Computed values

Q: What does RPBE//rev-vdW-DF2 give for the reaction C2H2* + O* → CHC* + OH* on Cu(111) (remark: not checked against measurements)?
A: The energy of reaction with all species adsorbed separately is 0.11 eV.

Task: estimate the scalar-relativistic LDA result for the isolated neutral Mn–Sb diatomic system (ΔE = E_pair − ΣE_atom, lowest electronic state identified) (remark: not checked against measurements).
Answer: two-body interaction energy at 2.2 Å separation -2.166 eV and two-body interaction energy at 2.4 Å separation -2.379 eV

Task: estimate the r2SCAN+rVV10//rev-vdW-DF2 result for MoO(OH)/Mo(111) (remark: the same calculation in rev-vdW-DF2 missed its lab check).
Answer: formation energy (reference species: Mo(s), H2O(g), H2(g)) -3.19 eV

Q: What does RPBE//rev-vdW-DF2 give for splitting of chemisorbed CH3CCH3 into adsorbed CH3CCH2 and a hydrogen adatom on Si-terminated C54-type TiSi2(111)?
A: The energy barrier for the surface reaction from the adsorbed initial state is 0.54 eV.

Task: estimate the PBEsol ΔSCF on r2SCAN+rVV10 geometries result for a surface O atom (bonded to 4 Hf; 2.8 Å below the surface's top heavy atom; one of 8 alike) of hydroxylated m-HfO2(001) at a bridging OH coverage of 7.6 nm⁻² (remark: its lab check passed, but had no case like this).
Answer: vacuum-referenced O 1s core-level binding energy calibrated against one experimental peak 535.78 eV and O 1s binding energy shift relative to the substrate peak 0.38 eV

Task: estimate the DLPNO-CCSD(T)/CBS//B3LYP-D4 plus ωB97M-V/SMD solvation result for the aqueous reaction HF + Si2H6 → SiH2F(SiH3) + H2 (undissociated molecules at 1 mol/L in pure water, no explicit solvent) (remark: checked against only a few measurements; the continuum hydrates HF too weakly).
Answer: reaction Gibbs energy ΔrG at 25 °C -79.2 kJ/mol

Q: What does HSE06 on r2SCAN geometries give for an O atom (bonded to 1 In, 1 Ga and 2 Zn; 3.17 Å from the defect) at interstitial H (charge -1; as a hydroxyl; nearest metals Ga at 2.6 Å, Zn at 2.6 Å, Zn at 2.8 Å, In at 2.9 Å and In at 3.1 Å) in amorphous InGaZnO4 (remark: such values missed their lab check; a learned potential made the glass; metals trap two of the electrons, and in HSE06 such forms are almost never as stable as charge +1)?
A: The ¹⁷O quadrupole coupling constant (C_Q) is -2.57 MHz.

Q: What does ωB97M-V//ωB97X-D3(BJ) give for the gas-phase dissociative electron attachment e⁻ + Si(nPr)F2 → Si(nPr)F⁻ + F (remark: not checked against measurements)?
A: The 0 K thermochemical limit for the reaction is 4.66 eV.